Calculated properties

According to harmonic transition-state theory on RPBE//rev-vdW-DF2, the reaction WCl6* → WCl5* + Cl* on Si-terminated tetragonal WSi2(112) precovered with 6.4 Cl per nm² (1.24 nm² cell) (remark: the surface itself rearranges; it may split as it lands; a ligand has nearly left the adsorbed molecule; the layer has a lower arrangement that the search missed; the barrier may be too high, as the path starts above the reactants' lowest state; the layer rearranges into a higher form than its reference, and a lower one may exist; may include a further rebuilding of the surface; may be too fast, as any rise to the separated fragments isn't counted; the reactant is unbound in this method, so this means little) has a base-10 logarithm of the forward reaction rate constant in s⁻¹ at 200 °C of 3.0, a base-10 logarithm of the forward reaction rate constant in s⁻¹ at 300 °C of 4.6 and a base-10 logarithm of the forward reaction rate constant in s⁻¹ at 400 °C of 5.7. At the r2SCAN level, Al on B's site in h-BN [P63/mmc] (net spin 0 μB at charge 0 and 1 μB at charge -1) (remark: one charge is never the lowest (negative U); one vibration describes it poorly; such values missed their lab check) shows a Huang–Rhys factor in charge state 0, starting from the geometry of charge state -1 of 67, an effective phonon energy at charge 0, 0/-1 configuration coordinate of 26 meV, an effective phonon energy at charge -1, 0/-1 configuration coordinate of 24 meV and a PL band width W(0 K) for hole capture by the -1 state of 0.51 eV. At the rev-vdW-DF2 level, the band of the symmetric N-C stretch of CH3 bonded to N (one mode per cell) at the reacting site after the step SiMe3(NMe2) → SiMe3* + NMe2* on pristine Cu(100) (1.0 nm² surface cell) (remark: not checked against measurements; the product may have lower forms) shows an out-of-plane IR intensity per cell of 11 km/mol. According to r2SCAN on HSE06 geometries, the Zn$_\text{Al}$-Y$_\text{Al}$ associate in alpha-Al$_{2}$O$_{3}$ [R$\bar{3}$c, #167] (charge +1, spin 1, about C1 symmetry, nucleus: O with 3 Al at 1.89 to 1.96 Å, 2.79 Å from the atom with the most spin) (remark: in a test radical the isotropic part was over 25% off the all-electron value) has a ¹⁷O isotropic hyperfine coupling constant of -43.1 MHz and a ¹⁷O dipolar hyperfine coupling T (A∥ = a$_{iso}$ + 2T) of -48.7 MHz. According to ωB97M-V/SMD//B3LYP-D4, the aqueous oxidation of the Si-Si bond of Si(OH)3-SiH2PH2 (a cluster model of phosphorus-doped silicon) by HO2⁻ (explicit solvation by 3 extra waters, 1 molar etchant, oxidation in more than one elementary step) (remark: this method missed its lab check) has a ΔE$_{elec}$ of the reactant complex vs. separated reactants of -85.0 kJ mol⁻¹, an electronic energy of TS1 (Si–O bond formation) relative to the isolated reactants of -49.7 kJ mol⁻¹, an electronic energy change on forming the intermediate adduct from the isolated reactants of -74.7 kJ mol⁻¹, a ZPE-uncorrected electronic energy of TS2 relative to separated reactants, Si-O forming, Si-Si and O-O breaking plus H transfer of -39.5 kJ mol⁻¹ and an electronic energy ΔE of the product complex referenced to the free reactants of -633.8 kJ mol⁻¹. According to r2SCAN, an O atom (bonded to 2 Ga and 1 Zn; 3.41 Å from the defect) at an O vacancy (charge 0; the missing O was bonded to 2 Ga and 1 Zn; nearest metals Ga at 1.6 Å, Zn at 1.7 Å, Ga at 2.8 Å, Zn at 3.0 Å and Ga at 3.2 Å) in amorphous oxide of Ga and Zn in the atomic ratio 1:1 (remark: such values missed their lab check; a learned potential made the glass) has a ¹⁷O quadrupole coupling constant (C_Q) of 4.29 MHz and a quadrupole asymmetry parameter η of 0.46. At the optB88-vdW//rev-vdW-DF2 level, the reaction MoH2(EtCp)2* → MoH(EtCp)2* + H* on Mo(110) precovered with 9.1 CO per nm² (supercell area of 1.75 nm²) (remark: the same calculation in rev-vdW-DF2 missed its lab check on clean surfaces' barriers) shows a transition-state level on the energy profile, with the gas-phase reactant as zero of -2.57 eV and a coverage-induced shift of the transition-state energy from its clean-surface value, both relative to the gas phase of 1.85 eV. At the binary-encounter-Bethe (BEB) theory on G0W0 levels//ωB97X-D3(BJ) level, gaseous SiF(OMe) (name: fluoro(methoxo)silicon) (remark: not checked against measurements) shows a total electron impact ionisation cross-section at 100 eV of 8.57 Å², a total electron impact ionisation cross-section at 200 eV of 7.11 Å², a total electron impact ionisation cross-section at 500 eV of 4.33 Å² and a total electron impact ionisation cross-section at 1000 eV of 2.67 Å². At the HSE06 level, Cr$_\text{Hf}$ in ordered Hf$_{0.5}$Zr$_{0.5}$O$_{2}$ [Pc, #7] (polar orthorhombic, Hf–Zr ordered on alternate (001) planes, defect charge 0, spin 1, roughly C1-symmetric) shows a summed spin population Σρ(Cr) of 2.07 electrons, a summed spin population Σρ(Hf) of 0.01 electrons, a summed spin population Σρ(O) of -0.10 electrons and a summed spin population Σρ(Zr) of 0.02 electrons. At the r2SCAN+rVV10 level, the etch step F2(g) → F (on a further Si and a further Ge) + F (on the site's own Ge), with the surface's Si-Ge parted (the first reaction of F2 near the Ge-Ge back bond of (*Ge)GeF3; once the site has reacted with 2 F2) on Si0.5Ge0.5(100)-(2×1), with one F on each dimer atom (1.22 nm² cell) (remark: one random arrangement of the alloy; the saddle may be that of another motion) shows a change in zero-point energy from the adsorbed state to the transition state of -0.01 eV and a difference in zero-point vibrational energy between the transition state and the separated reactants of 0.01 eV. According to ωB97M-V//ωB97X-D3(BJ), the gas-phase oxidative-addition pathway from MoI$_{4}$ + H$_{2}$ to MoH$_{2}$I$_{4}$ (remark: this method missed its lab check on transition metals' reaction enthalpies) has an enthalpy change from reactants to products at 298 K of 118.9 kJ mol⁻¹, a free enthalpy of reaction Δ$_{r}$G at 100 °C and 1 bar of 160.4 kJ mol⁻¹, a free enthalpy of reaction Δ$_{r}$G at 200 °C and 1 bar of 171.6 kJ mol⁻¹, a free enthalpy of reaction Δ$_{r}$G at 300 °C and 1 bar of 182.8 kJ mol⁻¹ and a free enthalpy of reaction Δ$_{r}$G at 400 °C and 1 bar of 194.0 kJ mol⁻¹. According to a mean-field microkinetic model on optB88-vdW//rev-vdW-DF2 (worse than guessing on published processes), thermal ALD of Rh on the Rh(111) surface from alternating pulses of [RhCl(PF3)2]2 and Zn(C2H5)2 (doses: 10 Pa for 2 s then 100 Pa for 10 s, with 5 s purges) (remark: this model missed its lab check; saturation is unsure, as dense layers rebuild the surface; self-limited growth, with solid C favoured) has a net growth per cycle (GPC) of Rh at 200 °C of 0.63 atoms/nm². According to LAK on r2SCAN geometries, an O atom (bonded to 3 In and 1 Zn; 3.57 Å from the defect) at interstitial H (charge -1; as a hydroxyl; nearest metals Zn at 2.5 Å, In at 2.6 Å, In at 2.6 Å, Zn at 2.7 Å and In at 2.9 Å) in amorphous In-Zn oxide (In:Zn = 2:1) (remark: such values missed their lab check; a learned potential made the glass; it may ionize in a larger cell; metals trap two of the electrons, and in HSE06 such forms are almost never as stable as charge +1; includes a lasting rearrangement of the glass) has a ¹⁷O quadrupole coupling constant (C_Q) of 1.06 MHz. According to r2SCAN+rVV10 on rev-vdW-DF2 geometries, an ordered monolayer of the amine C8H19N (R-NH2 → RNH2*, R = octyl) on clean iridium (111) surface (molecular coverage 4.49 nm⁻², 2 per periodic cell) (remark: not checked against measurements) has a φ (uncoated substrate) of 5.64 eV. At the HSE06-D3(BJ)//r2SCAN+rVV10 level, the reaction O-H* + O-Zr(C5H5)(NMe2)2* → (O)2Zr(C5H5)(NMe2)* + HNMe2 (later ligand exchange; following O-H* + ZrCp(NMe2)3 → O-Zr(C5H5)(NMe2)2* + HNMe2; the grafted Zr is bonded to one O of the surface; one surface proton has also moved) on amorphous Ta2O5 with 4.7 OH per nm² (1.27 nm² cell) (remark: r2SCAN+rVV10 missed its lab check on barriers; a higher saddle may lie on the way; one patch of a glass that a learned potential made; the forward barrier counts from a state in which a bond has already changed; the saddle covers only a later part of the step; the saddle covers only part of the step; the saddle may be that of another motion; the starting surface has a lower form) shows an energy barrier of the reverse surface reaction, from adsorbed products of 0.71 eV. According to PBEsol on r2SCAN+rVV10 geometries, perovskite SrZrO3 with 1 Ta for Zr and 1 N for O in 8 formula units (lowest arrangement found, stress-free, space group P1, pseudocubic axes a ≤ b ≤ c) (remark: not checked against measurements) has an average a-axis dynamical effective charge of nitrogen of -2.01 e, a mean Born charge of nitrogen in the b direction of -2.03 e and an average Born effective charge of N along the c axis of -6.01 e. At the optB88-vdW//rev-vdW-DF2 level, Al(CH$_{3}$)$_{3}$ adsorbed on aluminum-terminated Al$_{3}$Ta(110) after deposition of 17.2 at./nm² of aluminum (supercell area of 1.4 nm²) (remark: the same calculation in rev-vdW-DF2 missed its lab check on clean surfaces) shows an energy of adsorption (negative = exothermic) of -0.79 eV. At the r2SCAN+rVV10 level, a neutral Sn atom on In's site in unpassivated clean InN(10$\bar{1}$0) surface (1.61 nm² supercell) shows a Bader charge of Sn in the top atomic layer of 1.44 e, a net Bader charge on the Sn atom in the second atomic layer of 2.01 e, a net Bader charge on the Sn atom in the third atomic layer of 1.96 e, a QTAIM charge of the Sn atom in the fourth atomic layer of 1.99 e and a q$_{Bader}$(Sn), sixth atomic layer of 1.99 e. According to r2SCAN, the H$_\text{i}$-W$_\text{Hf}$ associate in monoclinic HfO$_{2}$ [P2$_{1}$/c, #14] (overall spin moment 1 μB when the defect charge is -2, 0 μB when it is -3) has a mass-weighted structural difference ΔQ = (Σ m$_{i}$ ΔR_i²)^½ between charge states -2 and -3 of 2.28 amu^½ Å and a ΔR$_{max}$ between charge states -2 and -3 of 0.20 Å. At the rev-vdW-DF2 level, Ta in place of one N atom 2.1 Å below the TiN(100) surface (Ta relaxes off the site) (remark: metastable, as a structure with a displaced host atom lies over 1 eV lower) shows a vertical position of Ta above the clean surface's outermost atoms of -2.52 Å, a Ta offset from the lattice site of 0.83 Å, a closest tantalum–titanium contact distance of 2.23 Å, a closest tantalum–nitrogen contact distance of 2.30 Å, a net charge on tantalum (Bader partitioning) of -0.14 e and a maximum host-atom displacement of 0.55 Å. At the HISS level, the Si dangling bond with one Ge, one O and one Si neighbour near the interface of HfO$_{2}$/SiO$_{2}$ on (001)-oriented Si$_{0.5}$Ge$_{0.5}$ strained to Si (0.7 Å into the Si0.5Ge0.5 from interface 1, the upper (001) face of Si0.5Ge0.5 against SiO2, total charge 0, reaction: among the atoms of Si• + H2S, a step that breaks Ge-Si, Hf-S and S-H and forms Si-H and Si-S) (remark: one path at one site in one model; not checked against measurements) shows an energy of the initial state with respect to the neutral dangling bond plus free H$_{2}$S of -0.84 eV and an E$_{FS}$ relative to neutral DB + H$_{2}$S(g) of -0.64 eV. According to harmonic transition-state theory on r2SCAN+rVV10//rev-vdW-DF2, the dissociation step *CHCCHCHC → *CCHCHC + *CH on the (111) facet of Pt (remark: the same calculation in rev-vdW-DF2 missed its lab check on barriers; the saddle has no imaginary mode on a rigid slab) has a base-10 logarithm of the forward reaction rate constant in s⁻¹ at 200 °C of -0.1, a base-10 logarithm of the forward reaction rate constant in s⁻¹ at 300 °C of 2.2, a base-10 logarithm of the forward reaction rate constant in s⁻¹ at 400 °C of 3.8 and a log10 of the backward rate constant in site⁻¹ s⁻¹ at 300 °C and unit coverages of -3.6. According to PBEsol on HSE06 geometries, an N vacancy (charge -1; 0.8 Å into the Al0.25Ga0.75N from the interface at the N face (000-1) of Al0.25Ga0.75N; nearest its centre are Si at 1.6 Å, Ga at 1.8 Å and Ga at 1.8 Å) in a stack of Si$_{3}$N$_{4}$/Al$_{0.25}$Ga$_{0.75}$N structure with polar interfaces (remark: atoms' shifts narrowly missed their lab check; one small model of the interface) has an initial-state contribution to the defect-induced N 1s binding-energy shift ΔE$_{B}$, averaged over 3 atoms at a distance of 3.3 Å from the defect center of -0.60 eV and a defect-induced initial-state ΔE$_{B}$(N 1s) for one atom at a distance of 3.4 Å from the defect center of -0.50 eV. According to HSE06 + one-dimensional multiphonon theory, the F$_\text{i}$-P$_\text{N}$ associate in hexagonal GaN (overall spin moment 1 μB when the defect charge is 0, 0 μB when it is -1) (remark: one charge is never the lowest (negative U); such values missed their lab check badly, and real capture can be far faster) has a direct nonradiative multiphonon electron capture cross section at T = 300 K, initial charge state 0 of 2.2e-18 cm², a direct nonradiative multiphonon electron capture cross section at T = 150 K, initial charge state 0 of 6.4e-19 cm², a direct nonradiative multiphonon electron capture cross section at T = 450 K, initial charge state 0 of 6.2e-18 cm², an electron capture coefficient C$_{n}$ at 300 K by direct multiphonon capture, initial charge state 0 of 5.8e-11 cm³/s and an apparent activation energy for thermally activated electron capture, from σ$_{n}$(T) near 300 K, capture at charge 0 of 0.06 eV.